Computed values

## a single Cu adatom at an A step (with a square microfacet) of Zr(0001)
GGA-PBEsol results
distance to the nearest Zr atom (at the step's foot): 2.64 Å
magnitude of its Hirshfeld spin moment (at the step's foot): 0.00 μB